DFT results

ordered MoTe0.5S3.5 (P1) was studied in r2SCAN+rVV10, where its net magnetic moment μ equals 0.00 μB/atom.
Within r²SCAN, TaV2In (F-43m) is found to have a net magnetic moment μ of 0.02 μB/atom.